DFT results

* ordered BaSi0.25Ge0.75O3 (space group P1, no. 1): GGA-PBEsol mixing enthalpy with respect to P212121 BaGeO3 and P212121 BaSiO3 2.363 meV/atom, hole conductivity effective mass (directional harmonic mean) 3.555 mₑ